Formula & Case & Functional & Remark & Mg segregation energy relative to the central layer of the film, negative for favorable segregation [eV per Mg] \\
\hline
substrate-free (100) film of beta-Ga$_{2}$O$_{3}$ (C2/m) made up of 6 cationic layers & indexed on a 12.2 × 3.0 × 5.8 Å cell, 2×1 cell, bare, doped with 2 Mg for Ga and 1 O vacancy per 35 Å² cell, dopants in the second cation layer & r2SCAN+rVV10 & this method missed its lab check & -0.111 \\
a free-standing (-111) film of 6 cation layers cut from monoclinic (P21/c) ZrO2 & bare, doped with 1 Mg for Zr and 1 O vacancy per 44 Å² cell, dopants in the outermost cation layer & r2SCAN+rVV10 & this method missed its lab check & -1.708 \\
free-standing wurtzite (P6_3mc) ZnO(0001) slab with 7 cation layers & 2×2 cell, with 2 × (OH⁻ added on the positive face and H⁺ added on the negative face), doped with 1 Mg for Zn per 36 Å² cell, dopants in the outermost cation layer at the polarization's positive face & LDA on r2SCAN+rVV10 geometries & the same calculation in r2SCAN+rVV10 missed its lab check & -0.312 \\
freestanding HfO$_{2}$ membrane with (100) faces and 6 cation layers, derived from the polar oIII polymorph (Pca2_1) & polar axis c, 1×2 cell, bare, doped with 1 Mg for Hf and 1 O vacancy per 51 Å² cell, dopants in the second cation layer & r2SCAN on r2SCAN+rVV10 geometries & the same calculation in r2SCAN+rVV10 missed its lab check; the doped film is only metastable with the dopants in the middle; includes a rearrangement of a face with the dopants in the middle & -0.621 \\